[PBEsol] CrAsSe [Pca2_1], neutral chromium-on-selenium antisite defect, 24-atom cell, from the pure elements (remark: doubtful): formation energy E_f = 3.6 eV